{"formula": "pristine Si(100) in the p(2×2) asymmetric-dimer structure", "case": "one impact of a neutral 25 eV Ar atom, incident along the normal, on a line that passes 1.79 Å from Si at the top and 0.84 Å from Si 1.4 Å below the top, slab at 0 K", "xc": "r2SCAN molecular dynamics", "remark": "one trajectory, not a mean", "greatest depth of the Ar (below the host's highest atom, negative above it) [Å]": 1.28, "closest approach of the projectile to any Si atom [Å]": 1.75, "greatest recoil energy of any of the slab's Si atoms [eV]": 4.22}